First-principles data

Within DFT-r2SCAN, sulfur in an interstitial position (S_{i}) in Ta in Im-3m (most favorable position, S 6-fold coordinated by Ta) is found to have a Bader charge on S of -1.64 e and a S Bader volume of 15.6 Å3.
An S atom (bonded to 2 H, and to 2 Co of the surface) of intact adsorbed H2S on uncovered (0001) face of cobalt (adsorbate coverage of 1.19 per nm²) was studied in r2SCAN on r2SCAN+rVV10 geometries (remark: at best metastable, as a reacted form is lower), where its atoms-in-molecules (AIM) charge on S in the ground state equals -0.07 e, its Bader atomic charge q(S) in the core-hole final state, hole charge counted equals -0.29 e and its increase in the adsorbate's Bader electron population with the core hole (an overestimate of the charge transfer) equals 0.80.
A sulfur–beryllium defect pair (S_{N}–Be_{B}) in zincblende BN (charge 0, atom: S with 3 B at 1.77 Å and 1 Be at 1.85 Å, part of the defect) was studied in DFT-r2SCAN, where its QTAIM atomic charge of S in the ground state equals -1.41 e.
A vacancy–phosphorus defect pair (Vac_{Mo}–P_{S}) in 2H-MoS2 (2H polytype, experimental lattice constants, charge state -3) was studied in DFT-r2SCAN, where its net Bader charge of one sulfur atom located 2.1 Å from the centre of the defect equals -0.65 e, its 2-atom average of the S net atomic charge (Bader) at 2.5 Å from the defect center equals -0.59 e, its 2-atom average of the Mo net atomic charge (Bader) at 2.5 Å from the defect center equals 1.11 e, its 2-atom average of the S net atomic charge (Bader) at 3.4 Å from the defect center equals -0.67 e, its 2-atom average of the Mo net atomic charge (Bader) at 3.5 Å from the defect center equals 1.24 e and its 2-atom average of the S net atomic charge (Bader) at 3.6 Å from the defect center equals -0.64 e.
Within r2SCAN on r2SCAN+rVV10 geometries, an S atom (in F3S; bonded to 3 F, and to O of the surface) of reacted SF4 (split into F3S (on Hf and O) and F (on Hf)) on bare monoclinic-phase HfO2 (-111) substrate (adsorbate coverage of 0.76 per nm²) (remark: other products may be lower; less sure, as electrons probably drifted into a level that the hole pulls down) is found to have a Bader atomic charge q(S) in the core-hole final state, hole charge counted of 2.00 e and an increase in the adsorbate's Bader electron population with the core hole (an overestimate of the charge transfer) of 0.83.
Within DFT-r2SCAN, a hydrogen–molybdenum defect pair (H_{i}–Mo_{W}) in 2H-WS2 in P6_3/mmc (2H polytype, at the measured lattice, charge -1, atom: S with 2 W at 2.39 to 2.41 Å and 1 Mo at 2.41 Å, 2.4 Å from the defect) is found to have a QTAIM atomic charge of S in the ground state of -0.69 e and a S Bader charge variation ΔQ with respect to the perfect lattice of -0.01 e.
Within DFT-r2SCAN, a fluorine–sulfur defect pair (F_{i}–S_{C}) in 4H-SiC in P6_3mc (4H polytype, charge -1, on the C site with 4 Si at 1.88 to 1.90 Å, atom: S with 4 Si at 2.20 to 2.30 Å and 1 F at 2.32 Å, part of the defect) is found to have a QTAIM atomic charge of S in the ground state of -1.50 e.
Within DFT-r2SCAN, S at a vacancy trap on the Ti sublattice of TiAlN2 in I4_1/amd (S neighboring 2 N, after a single Al hop from its own site to one normally held by Ti) is found to have a Bader charge on S of -0.17 e and a S Bader volume of 13.5 Å3.
S at a vacancy trap on the Zr sublattice of ZrSi2 in Cmcm (S adjacent to 2 Si and 5 Zr, with off-site displacement of host Si) was studied in DFT-r2SCAN, where its Bader charge on S equals -1.27 e and its S Bader volume equals 20.5 Å3.
Within r2SCAN on r2SCAN+rVV10 geometries, an S atom (in OS; bonded to O, and to Ta of the surface) of reacted SOCl2 (split into OS (on Ta) and 2 × Cl (on Ta)) on bare cubic TaN(100), distorted (coverage 0.65 per nm²) (remark: the thin slab distorts; the surface is metastable, as it has a lower form; other products may be lower) is found to have an atoms-in-molecules (AIM) charge on S in the ground state of 0.09 e, a Bader atomic charge q(S) in the core-hole final state, hole charge counted of 0.03 e and an increase in the adsorbate's Bader electron population with the core hole (an overestimate of the charge transfer) of 0.84.
Within DFT-r2SCAN, S at a vacancy trap on the Ir sublattice of IrSi in Pnma (sulfur with 4 Si and 1 Ir in its coordination shell) is found to have a Bader charge on S of -1.18 e and a S Bader volume of 18.0 Å3.
Within DFT-r2SCAN, C on Ge's site next to S on Ge's site in diamond-cubic Ge in Fd-3m (at the measured lattice, charge 0, atom: S with 3 Ge at 2.40 Å, part of the defect) is found to have a QTAIM atomic charge of S in the ground state of -0.74 e.
Within r2SCAN on r2SCAN+rVV10 geometries, an S atom (in SH; bonded to H, and to 2 Ti of the surface) of the adsorbed product of the step H2S → SH* + H* (H2S dissociates at a bond to H) on bare TiN (100) substrate (adsorbate coverage of 0.86 per nm²) (remark: the product may have lower forms) is found to have an atoms-in-molecules (AIM) charge on S in the ground state of -0.51 e, a Bader atomic charge q(S) in the core-hole final state, hole charge counted of -0.40 e and an increase in the adsorbate's Bader electron population with the core hole (an overestimate of the charge transfer) of 0.47.
An S atom (bonded to 2 O, and to Si of the surface) of intact adsorbed SO2 on bare (001) surface of C54-TiSi2 (adsorbate coverage of 0.64 per nm²) was studied in r2SCAN on r2SCAN+rVV10 geometries (remark: the thin slab distorts; the surface is metastable, as it has a lower form; at best metastable, as a reacted form is lower), where its atoms-in-molecules (AIM) charge on S in the ground state equals 1.11 e, its Bader atomic charge q(S) in the core-hole final state, hole charge counted equals 0.74 e and its increase in the adsorbate's Bader electron population with the core hole (an overestimate of the charge transfer) equals 0.76.